First-principles data

[RPBE] Pd diffusion in bulk hcp Ru (remark: the same calculation in r2SCAN missed its lab check): vacancy-mediated migration barrier of substitutional Pd on Ru sites, as an Pd–vacancy pair = 2.19 eV